According to r2SCAN meta-GGA, Ta3Se4 (space group P63/m) has a magnetic moment of 0.00 μB/atom.
At the r2SCAN meta-GGA level, Ir2Cu (space group P-3m1) shows a magnetic moment of 0.00 μB/atom.
At the rev-vdW-DF2 level, galena (lead sulfide) (space group Fm-3m, No. 225) shows a magnetic moment of 0.00 μB/atom.
According to r2SCAN+rVV10, ordered Ta0.5Nb0.5S2 (space group Pm, No. 6) has a magnetic moment of 0.00 μB/atom.